Simulation summary

| formula | system | theory | remark | result |
|---|---|---|---|---|
| O-site C complexed with added H near the boundary between amorphous Al2O3 and the (001) face of bixbyite In2O3 | depth into In2O3 (bixbyite) from interface 1: 6.2 Å | TASK | one site in one model; a metastable level in HSE06; includes a wider rearrangement of the stack; an unsure charge correction; the same calculation in HSE06 missed its lab check | charge-transition level (+4/+3) above the valence band edge of bixbyite In2O3 0.53 eV |
| single Co adatom on Cu(100) with Bi in a quarter of its top layer | - | transition-state theory on r2SCAN+rVV10 | not checked against measurements; the adatom is metastable, as it's lower once it enters or rearranges the surface; the added element's arrangement is assumed; the prefactor is assumed, and may be tenfold off | atomic exchange rate per path, adatom with surface atom, at 25 °C 7e+10 s⁻¹; atomic exchange rate per path, adatom with surface atom, at 100 °C 1.5e+11 s⁻¹ |